formula, space group, theory, computed band gap [eV]
CsRbNbF₆, P3̄1c, r²SCAN, 0.98